Computed values

Crystal, Space group, Case, Functional, Remark, Result
K3Tl2Br5, I4/mmm, -, MACE-MPA-0 (machine-learned potential), -, elastic constant C44 2.88 GPa; Poisson's ratio (Voigt–Reuss–Hill average) 0.331; aggregate compressional wave velocity VP 2.368 km s⁻¹; transverse wave speed cT in a polycrystalline solid 1.189 km s⁻¹; elastic Debye temperature θD 118.0 K
AlZnCuSc, "F-43m, No. 216", -, r²SCAN, -, elastic constant C44 77.05 GPa; Poisson's ratio (Voigt–Reuss–Hill average) 0.282; aggregate compressional wave velocity VP 5.728 km s⁻¹; transverse wave speed cT in a polycrystalline solid 3.155 km s⁻¹; elastic Debye temperature θD 422.2 K
Zr6RuRh, I4/mmm, -, PET-MAD-S 1.6 (machine-learned potential), -, elastic constant C44 61.23 GPa; Poisson's ratio (Voigt–Reuss–Hill average) 0.308; aggregate compressional wave velocity VP 4.530 km s⁻¹; transverse wave speed cT in a polycrystalline solid 2.385 km s⁻¹; elastic Debye temperature θD 290.7 K
CoFeHf2, "P4/mmm, No. 123", -, MACE-MPA-0 (machine-learned potential), -, elastic constant C44 64.99 GPa; Poisson's ratio (Voigt–Reuss–Hill average) 0.289; aggregate compressional wave velocity VP 4.305 km s⁻¹; transverse wave speed cT in a polycrystalline solid 2.345 km s⁻¹; elastic Debye temperature θD 312.8 K
NiCo3Mn4, "I4/mmm, No. 139", -, MACE-MPA-0 (machine-learned potential), -, elastic constant C44 136.1 GPa; Poisson's ratio (Voigt–Reuss–Hill average) 0.271; aggregate compressional wave velocity VP 6.153 km s⁻¹; transverse wave speed cT in a polycrystalline solid 3.449 km s⁻¹; elastic Debye temperature θD 497.9 K
CdPd2Sc, "Fm-3m, No. 225", -, r²SCAN, -, elastic constant C44 58.56 GPa; Poisson's ratio (Voigt–Reuss–Hill average) 0.411
NbAuN2, "R-3m, No. 166", -, PET-OMAD-S (machine-learned potential), -, elastic constant C44 21.54 GPa; Poisson's ratio (Voigt–Reuss–Hill average) 0.375
Al7AsSb6, "I-4m2, No. 119", -, PET-OMAD-S (machine-learned potential), -, elastic constant C44 38.46 GPa; Poisson's ratio (Voigt–Reuss–Hill average) 0.263; empirical-model Hv 4.504 GPa; aggregate compressional wave velocity VP 4.703 km s⁻¹; transverse wave speed cT in a polycrystalline solid 2.669 km s⁻¹; elastic Debye temperature θD 290.4 K
AlPbMn2, "P4/mmm, No. 123", -, MACE-MPA-0 (machine-learned potential), doubtful: it relaxed to a cell whose proportions differ from the given one's by over 8%, elastic constant C44 7.35 GPa; Poisson's ratio (Voigt–Reuss–Hill average) 0.421; aggregate compressional wave velocity VP 3.220 km s⁻¹; transverse wave speed cT in a polycrystalline solid 1.191 km s⁻¹; elastic Debye temperature θD 154.9 K
PbSr3O4, "Pm-3m, No. 221", -, PBEsol+U, -, elastic constant C44 47.57 GPa; Poisson's ratio (Voigt–Reuss–Hill average) 0.264; aggregate compressional wave velocity VP 5.073 km s⁻¹; transverse wave speed cT in a polycrystalline solid 2.875 km s⁻¹; elastic Debye temperature θD 370.8 K
Cu6AgAuZn4, I4/mmm, -, PET-OMat-S (machine-learned potential), -, elastic constant C44 70.42 GPa; Poisson's ratio (Voigt–Reuss–Hill average) 0.391; aggregate compressional wave velocity VP 4.011 km s⁻¹; transverse wave speed cT in a polycrystalline solid 1.700 km s⁻¹; elastic Debye temperature θD 239.9 K
YFeGe, P4/nmm, -, MACE-MPA-0 (machine-learned potential), doubtful: it relaxed to a cell whose proportions differ from the given one's by over 8%, elastic constant C44 31.08 GPa; Poisson's ratio (Voigt–Reuss–Hill average) 0.303; aggregate compressional wave velocity VP 4.237 km s⁻¹; transverse wave speed cT in a polycrystalline solid 2.251 km s⁻¹; elastic Debye temperature θD 283.7 K
FeNi5, P4/mmm, -, EAM (force field), -, elastic constant C44 165.2 GPa; Poisson's ratio (Voigt–Reuss–Hill average) 0.285; aggregate compressional wave velocity VP 6.346 km s⁻¹; transverse wave speed cT in a polycrystalline solid 3.478 km s⁻¹; elastic Debye temperature θD 524.1 K
Cr8N, "P42/mnm, No. 136", -, PET-OMat-S (machine-learned potential), -, elastic constant C44 104.3 GPa; Poisson's ratio (Voigt–Reuss–Hill average) 0.280; aggregate compressional wave velocity VP 6.966 km s⁻¹; transverse wave speed cT in a polycrystalline solid 3.848 km s⁻¹; elastic Debye temperature θD 573.8 K
ZrCrIr6, P4/mmm, -, GGA-PBEsol, -, elastic constant C44 251.4 GPa; Poisson's ratio (Voigt–Reuss–Hill average) 0.248; aggregate compressional wave velocity VP 5.549 km s⁻¹; transverse wave speed cT in a polycrystalline solid 3.214 km s⁻¹; elastic Debye temperature θD 436.8 K
CoLa2MgC, "P4/mmm, No. 123", -, MACE-MPA-0 (machine-learned potential), -, elastic constant C44 27.22 GPa; Poisson's ratio (Voigt–Reuss–Hill average) 0.313; aggregate compressional wave velocity VP 4.321 km s⁻¹; transverse wave speed cT in a polycrystalline solid 2.253 km s⁻¹; elastic Debye temperature θD 268.4 K
Ti2WB2, P4/mbm, -, PET-MAD-S 1.6 (machine-learned potential), -, elastic constant C44 158.9 GPa; Poisson's ratio (Voigt–Reuss–Hill average) 0.204; aggregate compressional wave velocity VP 6.876 km s⁻¹; transverse wave speed cT in a polycrystalline solid 4.193 km s⁻¹; elastic Debye temperature θD 610.2 K
Pd2MgCaSi2, "P-3m1, No. 164", -, PET-OMAD-S (machine-learned potential), -, elastic constant C44 34.88 GPa; Poisson's ratio (Voigt–Reuss–Hill average) 0.270; aggregate compressional wave velocity VP 5.356 km s⁻¹; transverse wave speed cT in a polycrystalline solid 3.005 km s⁻¹; elastic Debye temperature θD 381.4 K
KBe2BO3H2, R32, -, SevenNet-l3i5 (machine-learned potential), doubtful: it relaxed to a cell whose proportions differ from the given one's by over 8%, elastic constant C44 16.52 GPa; Poisson's ratio (Voigt–Reuss–Hill average) 0.243; aggregate compressional wave velocity VP 7.722 km s⁻¹; transverse wave speed cT in a polycrystalline solid 4.499 km s⁻¹; elastic Debye temperature θD 643.7 K
Sc4IrNi2Zn, R-3m, -, MACE-MPA-0 (machine-learned potential), -, elastic constant C44 48.20 GPa; Poisson's ratio (Voigt–Reuss–Hill average) 0.305; aggregate compressional wave velocity VP 5.002 km s⁻¹; transverse wave speed cT in a polycrystalline solid 2.648 km s⁻¹; elastic Debye temperature θD 343.3 K
AlW6Mo, "R-3m, No. 166", -, PET-OMat-S (machine-learned potential), -, elastic constant C44 93.64 GPa; Poisson's ratio (Voigt–Reuss–Hill average) 0.321; aggregate compressional wave velocity VP 5.029 km s⁻¹; transverse wave speed cT in a polycrystalline solid 2.584 km s⁻¹; elastic Debye temperature θD 342.4 K
AlCoFe, "P63/mmc, No. 194", -, MACE-MPA-0 (machine-learned potential), -, elastic constant C44 17.89 GPa; Poisson's ratio (Voigt–Reuss–Hill average) 0.366
Co3AgNb2, "R-3m, No. 166", -, MACE-MPA-0 (machine-learned potential), -, elastic constant C44 49.16 GPa; Poisson's ratio (Voigt–Reuss–Hill average) 0.365; aggregate compressional wave velocity VP 5.242 km s⁻¹; transverse wave speed cT in a polycrystalline solid 2.417 km s⁻¹; elastic Debye temperature θD 335.8 K
RhBaO6Br, "P312, No. 149", -, MACE-MPA-0+D3(BJ) (machine-learned potential), -, elastic constant C44 26.57 GPa; Poisson's ratio (Voigt–Reuss–Hill average) 0.361; aggregate compressional wave velocity VP 4.217 km s⁻¹; transverse wave speed cT in a polycrystalline solid 1.966 km s⁻¹; elastic Debye temperature θD 264.0 K
BiNbO4, I41/amd, -, PET-MAD-S 1.6 (machine-learned potential), -, elastic constant C44 28.36 GPa; Poisson's ratio (Voigt–Reuss–Hill average) 0.362; aggregate compressional wave velocity VP 4.978 km s⁻¹; transverse wave speed cT in a polycrystalline solid 2.317 km s⁻¹; elastic Debye temperature θD 310.7 K
PbAg4Au4, "I4/mmm, No. 139", -, MACE-MPA-0 (machine-learned potential), -, elastic constant C44 23.90 GPa; Poisson's ratio (Voigt–Reuss–Hill average) 0.412; aggregate compressional wave velocity VP 2.709 km s⁻¹; transverse wave speed cT in a polycrystalline solid 1.046 km s⁻¹; elastic Debye temperature θD 131.8 K
Al3Ni5, "P3m1, No. 156", -, EAM (force field), doubtful: it relaxed to a cell whose proportions differ from the given one's by over 8%, elastic constant C44 29.00 GPa; Poisson's ratio (Voigt–Reuss–Hill average) 0.321; aggregate compressional wave velocity VP 4.591 km s⁻¹; transverse wave speed cT in a polycrystalline solid 2.356 km s⁻¹; elastic Debye temperature θD 336.6 K
Ti2TaMoRh2, P4mm, on the lattice of Ti2TaMoCu2, PET-OMat-S (machine-learned potential), -, elastic constant C44 50.15 GPa; Poisson's ratio (Voigt–Reuss–Hill average) 0.393; aggregate compressional wave velocity VP 5.054 km s⁻¹; transverse wave speed cT in a polycrystalline solid 2.124 km s⁻¹; elastic Debye temperature θD 288.8 K
In6AlAs7, R3m, -, PET-OMAD-S (machine-learned potential), -, elastic constant C44 22.18 GPa; Poisson's ratio (Voigt–Reuss–Hill average) 0.297; empirical-model Hv 3.885 GPa; aggregate compressional wave velocity VP 4.082 km s⁻¹; transverse wave speed cT in a polycrystalline solid 2.192 km s⁻¹; elastic Debye temperature θD 241.5 K
Au3AgCo3, "I4mm, No. 107", -, EAM (force field), -, elastic constant C44 62.24 GPa; Poisson's ratio (Voigt–Reuss–Hill average) 0.385; aggregate compressional wave velocity VP 3.839 km s⁻¹; transverse wave speed cT in a polycrystalline solid 1.661 km s⁻¹; elastic Debye temperature θD 229.7 K
Sc4CPb2, "I4/mmm, No. 139", -, r²SCAN, -, elastic constant C44 30.58 GPa; Poisson's ratio (Voigt–Reuss–Hill average) 0.239; aggregate compressional wave velocity VP 4.688 km s⁻¹; transverse wave speed cT in a polycrystalline solid 2.744 km s⁻¹; elastic Debye temperature θD 325.3 K
Ge3SnSeTe3, R3m, -, MACE-MPA-0 (machine-learned potential), -, elastic constant C44 13.89 GPa; Poisson's ratio (Voigt–Reuss–Hill average) 0.303; aggregate compressional wave velocity VP 2.910 km s⁻¹; transverse wave speed cT in a polycrystalline solid 1.548 km s⁻¹; elastic Debye temperature θD 168.3 K